First-principles data

* [Hf(C4H4O5)(H2O)5]²⁺ dissolved in water, dodecahedral, singlet, ligand bound by 1 alcohol O and 2 carboxyl O, protonated at carboxyl O; ligand, in any protonation state: L-malate: ωB97M-V/SMD//B3LYP-D4 with no outer waters IAO-derived charge on the hafnium atom 1.77 e, intrinsic atomic orbital charge on the L-malate ligand -0.90 e, ⟨q_IAO⟩ of the H₂O ligands 0.23 e, q_IAO(most positive H) 0.451 e
* aqueous [Hf(C6H4NO2)(OH)5]²⁻, pentagonal bipyramidal, singlet, ligand bound by 1 carboxyl O and 1 ring N; ligand, in any protonation state: picolinate: ωB97M-V/SMD//B3LYP-D4 with no outer waters IAO-derived charge on the hafnium atom 1.60 e, intrinsic atomic orbital charge on the picolinate ligand -0.61 e, mean IAO partial charge on the OH ligands -0.60 e, q_IAO(most positive H) 0.372 e